Within hybrid DFT (HSE06), a neutral Ni monovacancy (VNi) in TiPdNiAl (F-43m) (32-atom cell, from the pure elements) (remark: doubtful: it includes the strain energy of another functional's geometry) is found to have an E_f of 1.28 eV.
Within BEEF-vdW, a neutral In vacancy (site 1 of 7) in In7PAs4Sb2 (R3m) (42-atom cell, from the pure elements) (remark: doubtful: it includes the strain energy of another functional's geometry) is found to have an E_f of 2.78 eV.
A neutral Nb monovacancy (VNb) (site 1 of 6) in Nb6WC2N5 (P1) (28-atom cell, from the pure elements) was studied in DFT (PBEsol), where its E_f equals 4.16 eV.
Within DFT (r2SCAN), a neutral Al-on-Ti antisite defect (AlTi) in Hf4Ti2Al3C3 (C2/c) (24-atom cell, from the pure elements) is found to have an E_f of 2.19 eV.
Within SCAN+rVV10, a neutral Al monovacancy (VAl) in Ca3Pd4Al4 (I-42m) (33-atom cell, from the pure elements) (remark: doubtful: it includes the strain energy of another functional's geometry) is found to have an E_f of 2.19 eV.
A neutral C monovacancy (VC) in Sc2Mn2CSi2 (I4/mmm) (35-atom cell, from the pure elements) was studied in SevenNet-l3i5 (machine-learned potential), where its E_f equals 0.16 eV.
Within MS-PBEl, a neutral N monovacancy (VN) in Y6Al2N (Fm-3m) (36-atom cell, from the pure elements) (remark: doubtful: it includes the strain energy of another functional's geometry) is found to have an E_f of 3.87 eV.
A neutral Zn monovacancy (VZn) (site 3 of 5) in Sr2IrZn7 (P-4m2) (30-atom cell, from the pure elements) was studied in DFT (PBEsol), where its E_f equals 1.13 eV.
A neutral Te-on-Sn antisite defect (TeSn) in SnMoTe4 (P-6m2) (24-atom cell, from the pure elements) was studied in DFT (r2SCAN) (remark: doubtful: it includes the strain energy of another functional's geometry), where its E_f equals 0.43 eV.
Within DFT (PBEsol), the neutral H interstitial (H_i) in Zn3Se2Te (P3m1) (48-atom cell, from the pure elements) (remark: doubtful) is found to have an E_f of 1.64 eV.
A neutral Ga-on-Ni antisite in NiGaAlO4 (Imma) (28-atom cell, from the pure elements) was studied in r2SCAN-L (remark: not the ground state; doubtful: it includes the strain energy of another functional's geometry), where its E_f equals 0.02 eV.
Within DFT (LDA), the neutral O interstitial (O_i) in Ga3Al2B3P8 (P222) (32-atom cell, from the pure elements) (remark: doubtful: it includes the strain energy of another functional's geometry) is found to have an E_f of -2.80 eV.